Calculated properties

| Compound | Symmetry | Method | Remark | Bulk over shear modulus | Longitudinal sound speed [km/s] | Transverse sound speed [km/s] | Mean sound speed [km/s] | Debye temperature [K] | Minimum lattice thermal conductivity [W/(m K)] |
|---|---|---|---|---|---|---|---|---|---|
| CaIr3Ga2 | P6/mmm | r2SCAN meta-GGA | metallic, and in good metals electrons carry most of the heat | 2.07 | 4.84 | 2.62 | 2.93 | 338 | 0.84 |